yellow-phase CsSnI₃
functional: r2SCAN+rVV10
electron band mass: 0.64 m₀